First-principles data

Crystal; Space group; Case; Functional; Average DOS within approximately ±0.2 eV of the Fermi level [states/eV per atom]; Degree of spin polarisation around EF [%]; max. atomic spin moment ms [μ_B]
VTlF2(11-20) slab; R-3m; film 6.5 angstroms in thickness; r2SCAN+D3(BJ)-ATM; 0.257; 6.85; 2.388